* ordered Mg0.5Zn0.5Se(11-20) surface in #156, slab thickness = 4.1 Å: HSE06@PBE calculated band gap 3.87 eV